First-principles data

PBEsol on HSE06 geometries gives a Ta-on-Hf substitution complexed with a C-on-O substitution (TaHf–CO) in monoclinic HfO2 (charge +2, spin 1/2, on the O site with 3 Hf at a mean 2.08 Å, about C1 symmetry, nucleus: O with 1 Ta at 2.01 Å and 2 Hf at 2.11 to 2.20 Å, 2.6 Å from the atom with the most spin) an isotropic ¹⁷O hyperfine coupling a of -10.5 MHz, an axial ¹⁷O hyperfine coupling b (A∥ = a + 2b) of -9.43 MHz, a quadrupole coupling eQVzz/h of ¹⁷O of -1.66 MHz and a net spin on the atom (in its Voronoi cell) of 0.066 electrons.